[r²SCAN] Zr4AlC2 in Cmcm: superconducting gap Δ = 0.025 meV, London penetration length = 68 nm, ξ = 2500 nm, Sommerfeld constant γ including the electron-phonon factor (1 + λ) = 9.7 mJ/(K² mol of formula units), density of states at the Fermi level for both spins = 0.44 per eV per atom, Drude plasma energy = 3.4 eV
[r²SCAN] BaLaRh4 in F-43m: superconducting gap Δ = 0.14 meV, London penetration length = 59 nm, ξ = 430 nm, Sommerfeld constant γ including the electron-phonon factor (1 + λ) = 14 mJ/(K² mol of formula units), density of states at the Fermi level for both spins = 0.65 per eV per atom, Drude plasma energy = 4.1 eV
[r²SCAN] Ir5Sn7 in I4mm: superconducting gap Δ = 0.026 meV, London penetration length = 86 nm, ξ = 2300 nm, Sommerfeld constant γ including the electron-phonon factor (1 + λ) = 14 mJ/(K² mol of formula units), density of states at the Fermi level for both spins = 0.35 per eV per atom, Drude plasma energy = 2.7 eV
[r²SCAN] CaLaAgSi3 in Fmmm: superconducting gap Δ = 0.22 meV, relative width of the superconducting gap distribution = 41 %, London penetration length = 79 nm, ξ = 270 nm, Sommerfeld constant γ including the electron-phonon factor (1 + λ) = 8.9 mJ/(K² mol of formula units), density of states at the Fermi level for both spins = 0.41 per eV per atom